First-principles data

| crystal | symmetry | functional | result |
|---|---|---|---|
| ZnPbRbBr₅ | C2/c | r2SCAN+rVV10 | Zn–Br nearest-neighbor distance 2.40 Å; Pb–Br nearest-neighbor distance 2.90 Å; Rb–Br nearest-neighbor distance 3.29 Å |
| Ba3Ag2In | Cmmm | r²SCAN | In 5p electron count per atom (filled states) 3.1; mean energy of the filled indium 5p states measured from the Fermi level -0.90 eV |
| Cu₃S₂Cl₂ | P2/m | r²SCAN | worst-axis resistivity scaling figure of merit ρ0 × λ 126 ×10⁻¹⁶ Ω m² |
| CsGeSbTe₃ | P2₁/m | r2SCAN + spin-orbit coupling | spin-splitting energy ΔE (VB) 0.00 meV; k-linear spin-splitting coefficient of the valence band 0.00 eV Å; spin-orbit-induced spin splitting in the conduction band 0.00 meV; CB spin-splitting coefficient α 0.00 eV Å |
| Ag4Au3Ge | Immm | r²SCAN | spectral reflectance R(λ) at 450 nm 55 %; spectral reflectance R(λ) at 550 nm 72 %; spectral reflectance R(λ) at 633 nm 76 %; spectral reflectance R(λ) at 650 nm 76 % |
| Zr4Cu2In5 | P2/m | r²SCAN | worst-axis resistivity scaling figure of merit ρ0 × λ 46.5 ×10⁻¹⁶ Ω m² |
| HfPuSr₂O₆ | C2/m | r2SCAN+U | magnetic moment per atom 0.40 μ_B/atom |
| Ag5Zn2Al5 | C2/m | r²SCAN | Re(ε) at 633 nm -26; ε″(633 nm) 26 |
| RhLa₃O₆ | R3̄ | r²SCAN | effective mass of electrons 12.00 m_e |
| NiSbO₂ | C222₁ | r2SCAN+U | hole effective mass along a 0.40 m_e; hole effective mass along the c axis 3.0 m_e; hole eff. mass (b direction) 21 m_e |
| PdMg₂Si | P6₃/mmc | r²SCAN | calculated Eg 0.00 eV |
| Ca2RuInN | P4/mmm | r²SCAN | worst-axis resistivity scaling figure of merit ρ0 × λ 22.1 ×10⁻¹⁶ Ω m² |